Nb on Si's site in diamond cubic Si (Fd-3m) (charge -1, 2 unpaired electrons) was studied in HSE (remark: from a small supercell, whose images affect the defect strongly), where its distance from Nb to Si (the 4 nearest Si) equals 2.49 Å and its stretching force constant between Nb and Si (the 4 nearest Si) equals 9.6 eV/Å².